Formula  Space group  System  Theory  Result
ordered Ga0.5Al0.5P(11-20) slab  P3m1  9.7 Å slab  LAK  E_vac − E_VBM 6.0 eV
orthorhombic SrCuO2(001) slab  -  4.0 Å slab  GGA-PBE  E_vac − E_VBM 4.2 eV
BaAg2Ga(11-20) slab  R-3m  6.9 Å slab  optB88-vdW  vacuum work function 3.0 eV
CuGaTe2(11-20) slab  R-3m  4.0 Å slab  GGA-PBE  γ_surf 0.1 J/m2